First-principles data

The (11-20) facet of SnZrBr$_{6}$ (R-3) (6.8 Å film) was studied in rMS-RPBEl (remark: doubtful: it includes the strain energy of another functional's geometry), where its surface energy equals -0.01 J/m².

The (001) facet of Ag$_{8}$Al (I4/mmm) (8.1 Å film) was studied in r2SCAN+SOC (remark: doubtful: it includes the strain energy of another functional's geometry), where its surface energy equals 1.08 J/m².

The (101) surface of CoNi5 (P4/mmm) (11.9 Å film) was studied in BLYP (remark: doubtful: it includes the strain energy of another functional's geometry), where its surface energy equals 1.54 J/m².

Within BEEF-vdW, the (010) facet of TiCo$_{3}$Al$_{2}$ (Cmmm) (12.2 Å film) (remark: doubtful: it includes the strain energy of another functional's geometry) is found to have a surface energy of 2.19 J/m².

The (100) facet of SrRh$_{2}$SiAs (I4mm) (4.1 Å film) was studied in r2SCAN+D3(BJ), where its surface energy equals 1.57 J/m².

The (100) facet of LaAuAl (Imm2) (9.2 Å film) was studied in DFT-PBEsol, where its surface energy equals 1.28 J/m².

The (110) facet of DyHg (Pm-3m) (5.2 Å film) was studied in MACE-MPA-0 (machine-learned potential), where its surface energy equals 0.84 J/m².

The (100) facet of B$_{3}$N$_{2}$P (I-4m2) (6.9 Å film) was studied in r2SCAN+D3(BJ)-ATM, where its surface energy equals 1.49 J/m².

Within HISS, the (11-20) facet of Ga$_{4}$BAs$_{3}$Sb$_{2}$ (R3m) (8.0 Å film) (remark: doubtful: it includes the strain energy of another functional's geometry) is found to have a surface energy of 0.67 J/m².

The (100) facet of CoPtNi$_{2}$ (I4/mmm) (5.4 Å film) was studied in DFT (r2SCAN) (remark: doubtful: it includes the strain energy of another functional's geometry), where its surface energy equals 2.29 J/m².

Within hybrid DFT (HSE06), the (101) facet of Y$_{2}$ScCu$_{3}$ (P4/mmm) (9.6 Å film) (remark: doubtful: it includes the strain energy of another functional's geometry) is found to have a surface energy of 1.48 J/m².

Within HSE12, the (001) facet of Nb$_{6}$Mo$_{5}$Rh (Immm) (6.8 Å film) (remark: doubtful: it includes the strain energy of another functional's geometry) is found to have a surface energy of 3.36 J/m².

Within hybrid DFT (HSE06), the (100) surface of Pd8Au (I4/mmm) (4.1 Å film) (remark: doubtful: it includes the strain energy of another functional's geometry) is found to have a surface energy of 1.52 J/m².

Within DFT-PBEsol, the (001) facet of InGa$_{2}$AlO$_{6}$ (C2/c) (7.8 Å film) is found to have a surface energy of 1.33 J/m².

Within r2SCAN+D3(BJ)-ATM, the (10-10) facet of Hf$_{6}$GaSb$_{2}$ (P-62m) (6.5 Å film) is found to have a surface energy of 1.90 J/m².

The (100) surface of MoPt2 (Immm) (6.9 Å film) was studied in rev-vdW-DF2 (remark: doubtful: it includes the strain energy of another functional's geometry), where its surface energy equals 2.83 J/m².